First-principles data

When an adlayer of iPr-dad on Co(0001) (1.33 nm² cell, iPr-dad: 1,4-diisopropyl-1,4-diazabutadiene) is calculated with r²SCAN+rVV10//rev-vdW-DF2 (remark: not checked against measurements; its magnetic state may differ from rev-vdW-DF2's), the mean adsorption energy (per adsorbate, negative for favorable adsorption) at a surface density of 0.8 nm⁻² is -2.89 eV, the mean adsorption energy (per adsorbate, negative for favorable adsorption) at a surface density of 1.5 nm⁻² is -2.83 eV and the mean adsorption energy (per adsorbate, negative for favorable adsorption) at a surface density of 2.3 nm⁻² is -2.28 eV.

When an Al atom (bonded to 3 C, and to 3 O of the surface) of intact adsorbed AlMe3 on bare α-Al2O3(0001) (coverage 0.73 per nm²) is calculated with PBEsol ΔSCF on r²SCAN+rVV10 geometries (remark: its lab check passed, but had no case like this; at best metastable, as a reacted form is lower), the Al 2p3/2 core-level shift with respect to the substrate line is 1.15 eV.

We ran LAK on r²SCAN geometries on a Ga atom (neighbours O at 1.80, 1.83 and 1.94 Å; H at 1.58 Å; nearest metal Zn at 2.93 Å; 1.58 Å from the defect) at an O vacancy holding two H (charge +2; as one H on metal and a hydroxyl; the missing O was bonded to 1 In, 1 Ga and 2 Zn; nearest metals Ga at 1.8 Å, Zn at 2.1 Å, In at 2.5 Å, Zn at 2.9 Å and Zn at 3.5 Å) in amorphous In-Ga-Zn oxide (In:Ga:Zn = 4:2:3) (remark: such values missed their lab check; a learned potential made the glass) and found that its ⁷¹Ga NMR quadrupolar coupling parameter C_Q is 24.7 MHz and its EFG asymmetry parameter η is 0.33.

We ran transition-state theory on r²SCAN+rVV10 on the reaction [C4H12NSi]* + Ru(tmm)(CO)3 → [C4H12NSi]Ru(tmm)(CO)2* + CO (Ru(tmm)(CO)3 = tricarbonyl(trimethylenemethane)ruthenium) at a full inhibitor layer of bis(dimethylamino)dimethylsilane (bound by SiMe2(NMe2)2 + H* → SiC4H12N* + C2H7N; 0.7 per nm²) on methylated a-SiO2 (SiOCH model) with 2.8 Si-CH3 and 1.4 OH per nm² (1.45 nm² cell, gas at 10 Pa) (remark: not checked against measurements; one patch of a glass that a learned potential made; the slab may have a lower form; with estimated vibrations) and found that its Ea for desorption of the gaseous product (Arrhenius, 250 °C) is 0.15 eV, its log10 of the prefactor of desorption of the gaseous product in s⁻¹ at 250 °C is 14.0 and its lg(k_des/s⁻¹) for gaseous product desorption, T = 250 °C is 12.6.

When CH3C* → CH2C* + H* on Si-terminated TiSi(210) (b < c < a) is calculated with rev-vdW-DF2 (remark: this method missed its lab check), the barrier height from the adsorbed reactant to the transition state is 0.61 eV.

When an O atom (in CHO; bonded to C, and to Si of the surface) of reacted HCOOH (split into OH (on Si) and CHO (on Co and Si)) on bare CoSi2(111), ending in a Si-Co-Si trilayer (coverage 0.91 per nm²) is calculated with PBEsol ΔSCF on r²SCAN+rVV10 geometries (remark: its lab check passed, but had no case like this; other products may be lower), the O 1s BE (vs. EF, one-point calibration to experiment) is 531.84 eV.

We ran r²SCAN+rVV10 on W_1 on monolayer WS2 (remark: this method missed its lab check on metal adatoms; one such structure, met by chance) and found that its E_ads (free-atom reference) after it has entered or rearranged the surface is -4.041 eV.

We ran rev-vdW-DF2 on Hf(NEt2)4 adsorbed on TiN(111), with a full layer of NH in the places of the next N (coverage 0.68 per nm², intact) (remark: not checked against measurements; an idealized termination) and found that its E_ads (negative for stable adsorption) is -0.88 eV.

When (Mg, Nb)-codoped w-GaN with Mg on 25% and Nb on 12.5% of cation sites (stress-free, one quasi-random Ga30Mg12Nb6N48 cell, single domain) is calculated with DFT (r2SCAN) (remark: not checked against measurements), the piezoelectric modulus e33 is 1.18 C/m2, the piezoelectric modulus e31 is -0.38 C/m2, the piezoelectric modulus e15 is -0.22 C/m2 and the e31,f is -0.83 C/m2.

When a C atom (in CH3O3S; bonded to 3 H and S) of the adsorbed product of the step OH* + MeSO3H → O3SMe* + H2O on hydroxylated hexagonal La2O3(0001) surface at a coverage of 10.0 OH nm⁻² (coverage 0.83 per nm²) is calculated with r²SCAN on r²SCAN+rVV10 geometries (remark: one of several forms of this termination; the surface is metastable, as it has a lower form; the product may have lower forms), the Bader charge on C in the ground state is -0.21 e.

We ran harmonic transition-state theory on optB88-vdW//rev-vdW-DF2 on the reaction Al(dmap)* → Al* + dmap* on Al/Ni-terminated NiAl(110) (dmap: 1-dimethylamino-2-propoxide) (remark: the same calculation in rev-vdW-DF2 missed its lab check on barriers; DFT didn't follow the whole path) and found that its log10 k_fwd (s⁻¹) at 200 °C is -5.3, its log10 k_fwd (s⁻¹) at 300 °C is -2.2, its log10 k_fwd (s⁻¹) at 400 °C is -0.1 and its log₁₀(k_−1/s⁻¹), reverse step, per site with θ = 1 for each reacting adsorbate, T = 300 °C is 8.2.

When wurtzite GaN with Yb on 8.33% of the cation sites (stress-free, one quasi-random Ga44Yb4N48 cell, uniform polarization reversal through the layered hexagonal structure) is calculated with DFT (LDA) (remark: the same calculation in r2SCAN+rVV10 missed its lab check; real films switch at far lower fields), the intrinsic Ec from the steepest slope of the path (forward) is 36.0 MV/cm and the Ec,int from the path's maximum slope, backward direction is 35.9 MV/cm.

When Sm-doped tetragonal (P42/nmc) HfO2 with Sm on 18.8% of cation sites and compensating vacancies on 4.69% of O sites (stress-free, one quasi-random Hf26Sm6O61 cell) is calculated with DFT-PBEsol (remark: the same calculation in r2SCAN+rVV10 missed its lab check; the tetragonal cell is distorted, and is tetragonal only on average; the cell is held, and may deform if free; nearer to cubic than to tetragonal), the average low-frequency dielectric constant at constant strain is 32.0, the smallest principal static relative permittivity, strain-clamped is 26.4, the median principal value of the static relative permittivity tensor, constant strain is 31.6 and the maximum principal static dielectric constant, strain-clamped is 37.9.

We ran ωB97X-D3(BJ) on gaseous Hf(OtBu)3 (name: tris(tert-butoxo)hafnium) and found that its charge on the Hf atom from Hirshfeld population analysis (HPA) is 0.61 e, its Hirshfeld charge on each tert-butoxo ligand is -0.21 e, its Hirshfeld atomic spin population of hafnium is 0.93 and its Hirshfeld spin population on each tert-butoxo ligand is 0.02.

We ran ωB97M-V/SMD//B3LYP-D4 with no outer waters on [Cu(C2H3N)(H2O)5]2+ (solvent: water) (octahedral, doublet, ligand bound by 1 N; ligand, in any protonation state: acetonitrile) and found that its Cu–N(ligand) WBI is 0.24, its lowest Cu–OH2 Wiberg bond index is 0.07 and its largest Cu–water Wiberg bond order is 0.18.

When the reaction cyclo[C(CH2CH3)CH(O)CHCHCHCH]* → PhEt* + O* on Ru(10-15) (PhEt: ethylbenzene) is calculated with rev-vdW-DF2 (remark: not checked against measurements), the reaction energy with each species adsorbed separately is -1.45 eV.

When the reaction N-SiH2(NEt2)* + H → N-SiH2(NEtCHMe)* + H2 (hydrogen abstraction by a radical; following N-H* + SiH2(NEt2)2 → N-SiH2(NEt2)* + HNEt2; the grafted Si is bonded to one NH of the surface) on β-Si3N4(0001) substrate with reactive-site densities of 6.0 NH2/nm² and 6.0 NH/nm² (1.50 nm² cell) is calculated with RPBE//r²SCAN+rVV10 (remark: not checked against measurements), the adsorption energy before reaction (negative if bound) is 0.02 eV, the E_rxn (separated products vs. separated reactants) is -0.74 eV, the ΔE_rxn from the separated reactants to the adsorbed products, prior to desorption is -0.73 eV and the ΔE_des of the gaseous product is -0.01 eV.

We ran DFT (r2SCAN) on Pd on Si's site in CoSi (space group P213) (remark: not checked against measurements; it's magnetic in only some functionals) and found that its formation energy above that of the most favorable Pd site, at the Co-rich extreme where the formation energy of a native defect falls to zero is 0.00 eV, its formation energy above that of the most favorable Pd site, at the Si-rich extreme where the formation energy of a native defect falls to zero is 3.09 eV and its E_f − E_f,min for Pd sites at mid-range chemical potentials is 1.41 eV.

We ran DFT (r2SCAN) on the asymmetric tilt boundary between (-1 1 11) and (-7 7 5) planes of two fcc Cu grains rotated by 55.9° about [110] (remark: not checked against measurements; a lower structure may exist; sensitive to the k-points) and found that its grain-boundary energy γGB is 0.57 J/m^2.

We ran optB88-vdW//rev-vdW-DF2 on the reaction Ni(CH3N(CH3)CHCH(CH3)O)(dmap)* → Ni(dmap)* + CH3N(CH3)CHCH(CH3)O* on Ni/Si-terminated NiSi(111) (dmap: 1-dimethylamino-2-propoxide) (remark: this method puts whole depositions too far uphill) and found that its reaction energy with each species adsorbed separately is -1.71 eV.

We ran ωB97X-D3(BJ) on gaseous IrCl(CO)⁺ (doublet, cation of: carbonylchloroiridium) and found that its charge on the Ir atom from Hirshfeld population analysis (HPA) is 0.62 e, its charge on the Cl atom from Hirshfeld population analysis (HPA) is 0.13 e, its charge on the carbonyl ligand from Hirshfeld population analysis is 0.25 e, its Hirshfeld atomic spin population of iridium is 0.81, its Hirshfeld atomic spin population of chlorine is 0.20 and its Hirshfeld spin population on the carbonyl ligand is -0.01.

We ran DFT (r2SCAN) on an O atom (of a hydroxyl; neighbours Zn at 1.96 Å (which has 4 O), In at 2.13 Å (5 O); H at 0.966 Å; 0.97 Å from the defect) at interstitial H (charge +1; as a hydroxyl; nearest metals Zn at 2.5 Å, In at 2.7 Å, Ga at 3.2 Å, Ga at 3.4 Å and Zn at 3.5 Å) in a-InGaZnO4 (low density, 5.24 g/cc) (remark: such values missed their lab check; a learned potential made the glass) and found that its ¹⁷O quadrupole coupling constant (C_Q) is -6.41 MHz and its EFG asymmetry parameter η is 0.65.

We ran r²SCAN+rVV10 on the reaction MoO2Cl2 → MoOCl2* + O* at a full inhibitor layer of methanesulfonic acid (bound by MeSO3H → CH3SO3* + ½ H2; 5.9 per nm²) on clean Mo(110) (1.54 nm² cell) (remark: not checked against measurements; includes a rearrangement of the surface; the inhibitors move aside, over an unknown barrier) and found that its reaction energy to the adsorbed products, relative to the separated reactants is -1.07 eV.

We ran DFT (r2SCAN) on GaN (gallium nitride) (space group P6_3mc) (wurtzite structure, under a constant hydrostatic pressure of 4 GPa, in tension along [2-1-10], other stresses relaxed, stress and strain counted from the hydrostatic state) and found that its transverse strain ε⊥ orthogonal to [0001] and the load under an applied tensile strain of 15% is -5.7 %, its transverse strain ε⊥ orthogonal to [0001] and the load under an applied tensile strain of 17.5% is -6.8 %, its transverse strain ε⊥ orthogonal to [0001] and the load under an applied tensile strain of 20% is -8.0 %, its transverse strain ε⊥ orthogonal to [0001] and the load under an applied tensile strain of 22.5% is -9.6 %, its transverse strain ε⊥ orthogonal to [0001] and the load under an applied tensile strain of 23.8% is -10.5 % and its transverse strain ε⊥ orthogonal to [0001] and the load under an applied tensile strain of 25% is -11.5 %.

When the gas-phase reaction SnCl3(OiPr) → SnCl3(OH) + propene is calculated with transition-state theory on CCSD(T)//PBE0-D3(BJ) (remark: not checked against measurements), the log10 k_uni (s⁻¹) in the high-pressure limit at 200 °C is -12.1, the log10 k_uni (s⁻¹) in the high-pressure limit at 300 °C is -7.6 and the log10 k_uni (s⁻¹) in the high-pressure limit at 400 °C is -4.3.

When dysprosium-doped wurtzite AlN (4.17% of cation sites) (stress-free, one quasi-random Al46Dy2N48 cell) is calculated with DFT-PBEsol (remark: the same calculation in r2SCAN+rVV10 missed its lab check), the electromechanical coupling factor kt² is 8.3 %.

We ran DFT (r2SCAN) on an O atom (bonded to 3 In at 2.08 to 2.12 Å) in a-In2O3 (defect-free, quenched sample 4) (remark: such values missed their lab check; a learned potential made the glass) and found that its ¹⁷O quadrupole coupling constant (C_Q) is 2.49 MHz and its EFG asymmetry parameter η is 0.53.

When the bcc W(110)/B (12.3 atoms/nm²)/bcc W(110) interface (listed from the bottom up, close-packed rows parallel) is calculated with DFT (r2SCAN) (remark: this method missed its lab check; an idealized interface; the parted faces rebuild), the work of separation along the weakest cleavage plane is 5.54 J/m^2.

When the complexation of [Hf(OH)4(H2O)2] by Br⁻ in water that consumes H⁺ and yields [HfBr(OH)3(H2O)2] plus H2O is calculated with ωB97M-V/SMD//B3LYP-D4 with 12 explicit outer waters (remark: not checked against measurements, and ωB97M-V/SMD's mean absolute error on binding constants is 1.8 log units; a species may have a lower form), the log_10 K (25 °C) is 0.8 and the standard Gibbs free energy of reaction at 25 °C is -4.7 kJ/mol.

We ran ωB97X-D3(BJ) on the reactant complex of the gas-phase reaction HfCpCl3 + SiH3NHSiH3 → Hf(N(SiH3)2)CpCl2 + HCl (singlet; second reactant: a molecular model of an imide bridge; surface modeled: silicon nitride) and found that its scissile Hf–Cl bond distance is 2.44 angstrom, its hafnium-chlorine bond order from Mayer analysis for the bond that the reaction breaks is 0.93, its scissile H–N bond distance is 1.02 angstrom, its hydrogen-nitrogen bond order from Mayer analysis for the bond that the reaction breaks is 0.88, its hafnium–nitrogen distance for the bond that the reaction forms is 2.38 angstrom and its Hf–N Mayer BO (bond made in the reaction) is 0.39.

When P on O's site in monoclinic HfO2 (space group P21/c) (on the O site with 3 Hf neighbours at a mean 2.08 Å, net spin 1 μB at charge +2 and 0 μB at charge +1, in a metastable form at charge +1) is calculated with DD-r²SCAN (remark: it has rearranged away from the named sites; one charge is never the lowest (negative U)), the configuration coordinate displacement ΔQ for the +2/+1 transition is 2.38 amu^½ Å and the largest single-atom relaxation between charge states +2 and +1 is 0.19 angstrom.

We ran scalar-relativistic PBE0 on a single gas-phase pair of neutral He and Zr atoms (lowest electronic state found, head-on collision, by centre-of-mass energy) (remark: not checked against measurements) and found that its distance of closest approach at 1 eV is 1.651 angstrom, its distance of closest approach at 3 eV is 1.436 angstrom, its distance of closest approach at 10 eV is 1.171 angstrom, its distance of closest approach at 30 eV is 0.911 angstrom, its distance of closest approach at 100 eV is 0.641 angstrom and its distance of closest approach at 300 eV is 0.4407 angstrom.